Q: What does binary-encounter-Bethe (BEB) theory on G0W0 levels//ωB97X-D3(BJ) give for gaseous TaCl3(OiPr)2 (name: trichlorodiisopropoxotantalum) (remark: not checked against measurements)?
A: The total electron-impact ionization cross section at 100 eV is 34.3 Å², the total electron-impact ionization cross section at 200 eV is 27.2 Å², the total electron-impact ionization cross section at 500 eV is 15.9 Å² and the total electron-impact ionization cross section at 1000 eV is 9.65 Å².

Q: What does optB88-vdW//rev-vdW-DF2 give for the dissociation of adsorbed SiH2Br2 into adsorbed SiH2Br and Br on Si/Ti-terminated C54 TiSi2(131) (a < b < c setting) (remark: not checked against measurements; an adsorbate has partly split)?
A: The ΔE_rxn (species adsorbed separately) is -1.07 eV.

Task: estimate the HSE06 on r2SCAN geometries result for substitutional B on the Si site at the C core of the Lomer edge dislocation in cubic SiC in F-43m, cubic (Burgers vector 1/2⟨110⟩, line along ⟨110⟩, glide plane (001), core structure: 5/7 ring, one defect per 12.3 Å of line) (remark: the same calculation in r2SCAN missed its lab check in Si; the crystal between the cell's cores is strongly sheared).
Answer: defect–dislocation binding energy at midgap EF, q = 0 at the core and q = -1 in the bulk, positive for attraction 1.11 eV, binding energy to the dislocation in charge state +1 (positive = attractive) 2.92 eV, binding energy to the dislocation in charge state 0 (positive = attractive) 1.83 eV and binding energy to the dislocation in charge state -1 (positive = attractive) 1.03 eV

Q: What does HISS + one-dimensional multiphonon theory with HSE06 coupling give for O-site Se in bixbyite In2O3 in Ia-3, cubic (net spin 0 μB at charge +2 and 1 μB at charge +1) (remark: one charge is never the lowest (negative U); from an extrapolated curve; other routes probably dominate; such values missed their lab check badly, and real capture can be far faster)?
A: The direct non-radiative multiphonon capture cross-section for electrons at 300 K, defect initially in charge state +2 is 6.5e-18 cm².

Task: estimate the HISS result for a F–Hf defect pair (F(O)–Hf(Si)) in quartz (SiO2) in P3221, trigonal (net spin 1 μB at charge 0 and 0 μB at charge -1, in a metastable form at charge -1) (remark: it has rearranged away from the named sites; one charge is never the lowest (negative U); such values missed their lab check).
Answer: Eem^vert (e⁻ capture, initial q = 0) 1.48 eV, vertical optical transition energy for electron ionization at q = -1 5.57 eV, photon energy of vertical emission on hole capture at charge -1, if radiative 3.40 eV and E_opt (vertical), hole photoionization to the valence band from charge 0 7.50 eV

Task: estimate the r2SCAN+rVV10//rev-vdW-DF2 result for the reaction CH4* → CH3* + H* on Ru(10-15) precovered with 7.4 CH3 per nm² (1.35 nm² cell) (remark: the same calculation in rev-vdW-DF2 missed its lab check on clean surfaces' barriers).
Answer: reaction barrier measured from the adsorbed reactant 1.01 eV, reverse activation energy relative to the separately adsorbed products 0.59 eV, transition-state energy referenced to the vapour-phase reactant 0.80 eV and transition-state energy relative to that on the clean surface, both referenced to the gas phase 0.70 eV

Task: estimate the harmonic transition-state theory on optB88-vdW//rev-vdW-DF2 result for the elementary step MoI4* → MoI3* + I* on H-covered Mo(110) with 10.7 preadsorbed H atoms per nm² (1.12 nm² cell) (remark: the same calculation in rev-vdW-DF2 missed its lab check on clean surfaces' barriers; the barrier may be too high, as the path starts above the reactants' lowest state; any barrier to entering the layer is left out; may be too fast, as any rise to the separated fragments isn't counted).
Answer: log10 of the reactive sticking coefficient at 300 °C, neglecting site blocking by the layer 0.0

Q: What does PBEsol give for the band of the rock of CH3 bonded to N (the 3rd highest in wavenumber of 3 such; 5 modes per cell) at the reacting site after the step Ti(NMe2)4 → Ti(NMe2)3* + NMe2* on clean Ir(111) surface (1.0 nm² cell) (remark: such values missed their lab check in r2SCAN+rVV10; the product may have lower forms)?
A: The intensity-weighted harmonic frequency ΣI_iω_i/ΣI_i is 1030 cm⁻¹.

Q: What does DD-r2SCAN give for a Ga–vacancy defect pair (Ga(Al)–Vac(O)) in α-Al2O3 in R-3c, rhombohedral (in its lowest form at each charge) (remark: the supercell may bias an open shell's anisotropy; not checked against measurements)?
A: The change in formation energy per unit tensile biaxial strain in the (001) plane for charge state -1 with the Fermi level at the valence band maximum is -168 meV/%, the dE_f/dε for uniaxial stress ∥ [100] (ε > 0 in tension, q = -1, EF = E_VBM, min. over orientations) is -111 meV/% and the formation energy change per unit tensile strain under [100] uniaxial stress, highest value over orientations, q = -1, EF at the valence band maximum is 27 meV/%.

Task: estimate the PBEsol on r2SCAN geometries result for Nb-site Sb in hexagonal NbSi2 in P6222, hexagonal (rich limits set by the pure elements or spontaneous vacancies, ignoring other compounds) (remark: not checked against measurements).
Answer: Sb impurity formation energy in the Nb-rich limit, referenced to bulk Sb 5.58 eV and Sb impurity formation energy in the Si-rich limit, referenced to bulk Sb 3.60 eV

Q: What does r2SCAN on HSE06 geometries give for a C–N defect pair (C(N)–N(O)) in orthorhombic Si2N2O in Cmc21, orthorhombic (charge -1, spin 1/2, about C1 symmetry, nucleus: N with 3 Si at 1.72 to 1.73 Å, 2.87 Å from the atom with the most spin) (remark: in a test radical the isotropic part was over 25% off the all-electron value)?
A: The ¹⁴N Fermi contact hyperfine constant is 6.17 MHz and the nitrogen-14 anisotropic hyperfine parameter (A∥ − a)/2 is 1.23 MHz.

Q: What does HSE06 on r2SCAN geometries give for BAs:Mg (F-43m, [Mg] = 1.1×10²¹ cm⁻³, 3.12% of the B sublattice) (periodic array of neutral dopants, at the undoped r2SCAN lattice, no spin-orbit coupling) (remark: not checked against measurements)?
A: The εv − εF is 0.310 eV and the EC − EF is 1.911 eV.

Task: estimate the r2SCAN result for O-doped Σ13 (510)[001] symmetric tilt grain boundary in bcc W (one solute atom per 0.77 nm²) (remark: not checked against measurements; the fracture surfaces are metastable).
Answer: energy change on moving the solute from an interstitial site in bulk W to its most stable site on either fracture surface -5.57 eV

Task: estimate the r2SCAN result for an H atom (of a hydroxyl; nearest O at 0.973 and 2.38 Å; its O has Ga at 1.89 Å (which has 4 O), Ga at 1.89 Å (3 O)) at an O vacancy holding two H (charge +2; as one H on metal and a hydroxyl; the missing O was bonded to 3 Ga; nearest metals Ga at 1.8 Å, Ga at 2.0 Å, Ga at 2.2 Å, Ga at 3.1 Å and Zn at 3.6 Å) in amorphous gallium-zinc oxide (5:1 Ga:Zn) (remark: such values missed their lab check, which had only other elements; a learned potential made the glass).
Answer: quadrupolar coupling C_Q(²H) 0.275 MHz and electric field gradient asymmetry parameter 0.10

Task: estimate the r2SCAN with semicore states result for an O atom (bonded to 2 In, 1 Ga and 1 Zn at 1.97 to 2.33 Å) in amorphous In-Ga-Zn oxide (In:Ga:Zn = 5:1:3) (defect-free, quenched sample 5) (remark: such values missed their lab check; a learned potential made the glass).
Answer: electric quadrupole coupling constant C_Q of the O-17 nucleus 2.28 MHz

Q: What does RPBE + transition-state theory with r2SCAN vibrations give for a single Si vacancy at the Si-terminated LaSi2(101) surface (ThSi2 type) (top atoms shifted to the lowest form found in the cut's own cell) (remark: the same calculation in r2SCAN missed its lab check on pure metals' adatoms; a lower path may exist; this form of the face wouldn't be stable in equilibrium)?
A: The log10 of the in-plane defect diffusivity perpendicular to [010] in cm²/s at 300 °C is -15.1.

Task: estimate the r2SCAN+rVV10 result for the etch step (*GeF)(*Si)2SiF + H(g) → (*Si)2SiHF + *GeF• (H• breaking the Si-Ge dimer bond, from the Si side) on F-covered Si0.5Ge0.5(100) surface (2×1, 1 F on each dimer atom) (at a site with one Si that starts bonded to F at 1.60, Si at 2.35, Si at 2.36 and Ge at 2.47 Å, whose 2.47 Å bond breaks, 1.22 nm² cell) (remark: one random arrangement of the alloy).
Answer: shift in the cell's outward dipole moment in the adsorbed-product state, referenced to the surface before the step 0.27 e Å

Q: What does RPBE//rev-vdW-DF2 give for CH3CHI/Rh(111) (methylcyclopentadienyl precoverage 1.9 nm⁻²) (1.57 nm² cell) (remark: the same calculation in rev-vdW-DF2 missed its lab check on clean surfaces; an adsorbed state may be short-lived)?
A: The formation energy (gas-phase references: CH4, HI, H2) is 2.86 eV.

Task: estimate the r2SCAN+rVV10 result for the reaction Si-O + NH3 → Si-NH2 + H-O of one molecule with one Si-O bond in a-ZrSiO4 (at one 1.68 Å bond picked as typical, with the attacked Si bonded to 4 O, and the leaving O to 2 Si and 1 Zr at angles of 87° and 123° to the bond, with the molecule beside it, before it reacts) (remark: a learned potential made the glass; other bonds change too).
Answer: Bader effective charge of the Si being attacked 3.23 e, QTAIM charge of the leaving O atom -1.64 e, q_Bader(N of the molecule) -1.29 e and Bader charge on the transferred H atom 0.47 e

Task: estimate the BEEF-vdW on rev-vdW-DF2 geometries result for an ordered monolayer of the aminosilane C8H21NSi (O-H* + R-SiMe2(NMe2) → O-SiMe2R* + HNMe2, R = butyl) on Si(111), with one OH on each top Si atom (remark: not checked against measurements; a small difference, which magnifies errors).
Answer: differential reaction energy per molecule from 2.23 to 2.61 molecules/nm² (negative = favorable) -0.7 eV and differential reaction energy per molecule from 2.61 to 3.13 molecules/nm² (negative = favorable) 1.9 eV

Q: What does LAK ΔSCF on r2SCAN geometries give for the metal atom (of those within 4 Å) whose 1s level changes most at an O vacancy (charge +2) in amorphous In-Ga oxide (In:Ga = 1:5) (remark: not checked against measurements; a learned potential made the glass; some sites aren't minima in HSE06; most sites include a lasting rearrangement of the glass)?
A: The 1-standard-deviation spread of the In 3d XPS chemical shift over the 6 sites at which that atom is indium is 0.19 eV.

Task: estimate the RPBE//r2SCAN+rVV10 result for the reaction H2(g) + C2H5* → H* + C2H6(g) (exchange with a surface group; the molecule's H atom bonds to the surface group's C atom, and the rest of the molecule stays on the surface) at a surface Al atom on otherwise clean AlN(11-20) (a neighbouring N bears H, 1.07 nm² cell) (remark: not checked against measurements).
Answer: energy change on reactant adsorption (adsorbed minus separated) 0.02 eV and final-state energy with the by-product desorbed, referenced to the isolated reactants -0.60 eV

Q: What does PBEsol give for the band of the Hf-O stretch of O bonded to Hf and Mo (mixed with the Mo-O stretch of OH bonded to Hf and Mo; Hf-O stretch of OH bonded to Hf and Mo; the higher in wavenumber of 2 such; one mode per cell) at the reacting site after the step O-H* + MoO2Cl2 → O-MoO2Cl* + HCl on HfO2 (amorphous, surface OH: 6.7 nm⁻²) (1.2 nm² cell) (remark: one small patch, and a learned potential made the glass; the product may have lower forms)?
A: The mean internuclear distance r of the bonds taking part in the stretch is 2.142 angstrom.

Task: estimate the binary-encounter-Bethe (BEB) theory on Hartree-Fock orbitals with an ωB97M-V threshold result for gaseous SiCl2(NMe2)2 (name: dichlorobis(dimethylamino)silane) (remark: this method missed its lab check).
Answer: maximum total electron ionization cross section σ_max 23.9 Å²

Q: What does B3LYP-D4/C-PCM with 12 explicit outer waters give for aqueous-phase [Ti(C2H6O7P2)(H2O)4]+ (octahedral, doublet, ligand bound by 2 phosphoryl O, protonated at alcohol O and phosphoryl O ×2; ligand, in any protonation state: 1-hydroxyethane-1,1-diphosphonate)?
A: The Ti–O(ligand phosphoryl) bond distance (mean) is 2.002 angstrom, the mean Ti–O(aqua) distance is 2.097 angstrom, the number of hydrogen bonds donated to outer-sphere water molecules is 9 and the total number of HBs accepted from the outer solvating waters is 7.

Task: estimate the ωB97M-V/SMD//B3LYP-D4 result for the aqueous cleavage of the Ge-Si bond of GeH2(OH)-SiH3 (a cluster model of SiGe) by NH2O⁻ (3 further explicit waters, etchant at 1 mol/L, associative path) (remark: this method missed its lab check; ωB97M-V's barriers for Ge and SiGe are far above those from measured etch rates).
Answer: gas-phase electronic component of the free-energy barrier at 25 °C -19.7 kJ mol⁻¹, continuum solvation contribution to the Gibbs energy of activation at 25 °C 56.5 kJ mol⁻¹, zero-point energy contribution to the Gibbs free energy of activation at 25 °C -4.9 kJ mol⁻¹, thermal enthalpy contribution to the Gibbs free energy of activation at 25 °C 1.4 kJ mol⁻¹ and −TΔS contribution to ΔG‡ at 25 °C 47.8 kJ mol⁻¹

Q: What does harmonic transition-state theory on optB88-vdW//rev-vdW-DF2 give for the reaction CH3N(CH)CHC(CH2)O* → CH3NCHC(CH2)O* + CH* on Ni/Si-terminated NiSi(010) (axes b < a < c) (remark: the same calculation in rev-vdW-DF2 missed its lab check on barriers)?
A: The log10 of the rate constant of the forward reaction in s⁻¹ at 200 °C is 1.2, the log10 of the rate constant of the forward reaction in s⁻¹ at 300 °C is 3.2, the log10 of the rate constant of the forward reaction in s⁻¹ at 400 °C is 4.6 and the log10(k_rev/s⁻¹) at 300 °C, per site at unit coverages is -3.6.

Q: What does r2SCAN+rVV10 give for the reaction N-H* + ZrCp(NMe2)3 → N-Zr(NMe2)3* + CpH (first ligand exchange) on β-Si3N4(0001) with 6.0 NH2 and 6.0 NH per nm² (1.50 nm² cell)?
A: The highest occupied orbital energy E_HOMO of the unreacted slab (vacuum level at zero) is -4.24 eV, the energy of the slab's lowest unoccupied state relative to the vacuum level before reaction is -0.54 eV, the slab HOMO energy vs. vacuum after reaction (any gas-phase product removed) is -4.35 eV and the vacuum-referenced LUMO level of the slab after the step and desorption of any gaseous product is -0.74 eV.

Q: What does PBEsol give for Pd adatom at a close-packed Pt(100) step?
A: The relative energy of the lower-edge step site (terrace = 0) is -0.154 eV.

Task: estimate the PBEsol on r2SCAN+rVV10 geometries result for a shorted capacitor of wurtzite AlN (0001) on Pt(111) and under Ti-ended TiN(111) (8 cation planes thick, fcc Pt and rock-salt TiN strained to fit the film, abrupt single-domain model) (remark: not checked against measurements; an electrode reconstructed).
Answer: difference in average electron barrier height of the two interfaces (polarization up minus down) 0.14 eV and energy asymmetry between the polar states, E(Pup) − E(P_down) 3.16 J/m²

Q: What does PBEsol ΔSCF on r2SCAN+rVV10 geometries give for a C atom (in C6H16HfN2; bonded to 3 H and N; one of 2 alike) of the adsorbed product of the step O-H* + O-Hf(NEtMe)3* → (O)2Hf(NEtMe)2* + HNEtMe (earlier: Hf(NEtMe)4 binds at O-H and loses NEtMe as HNEtMe) on hydroxylated hexagonal La2O3(0001) (10.0 OH/nm²) (coverage 0.83 per nm²) (remark: not checked against measurements; one of several forms of this termination; the surface is metastable, as it has a lower form; the product may have lower forms; a little less sure, as it converged slowly)?
A: The core-level shift of C 1s, referenced to C bonded to 3 H and N in isolated Hf(NEtMe)4, mean of 4 such atoms is -1.79 eV.

Q: What does HSE06 give for interstitial Si near the interface of SiO2 on Si(001) (model 3) (5.4 Å into the Si from interface 1, bonded to 4 Si at charge +2, bonded to 4 Si at charge -1, Fermi level at the VBM of Si, against Si) (remark: one site in one model; the defect moves or rebonds away from this site; not checked against measurements)?
A: The defect formation energy in charge state 0 is 4.00 eV and the defect formation energy in charge state -1 is 5.24 eV.